Calculated properties

## XA-type Fe2CoSi
DFT-r2SCAN results
rigidity modulus: 112 GPa
tensile modulus: 287 GPa

## La2Fe2Co15 (R-3m, no. 166)
DFT-r2SCAN results
rigidity modulus: 47 GPa
tensile modulus: 127 GPa

## gamma-Be2(BO3)F
DFT-r2SCAN results
rigidity modulus: 56 GPa
tensile modulus: 147 GPa

## Zr5CrSb2 (I4/mcm)
DFT-r2SCAN results
rigidity modulus: 56 GPa
tensile modulus: 144 GPa

## CoTaTe2 (P21/c, no. 14)
r2SCAN+rVV10 results
rigidity modulus: 20 GPa
tensile modulus: 51 GPa

## L12 CoNi3
DFT-r2SCAN results
rigidity modulus: 92 GPa
tensile modulus: 241 GPa

## SmVSb3 (Pbcm, no. 57)
DFT-PBEsol results
rigidity modulus: 50 GPa
tensile modulus: 125 GPa

## HfZrMn4 (P63mc, no. 186)
DFT-r2SCAN results
rigidity modulus: 85 GPa
tensile modulus: 193 GPa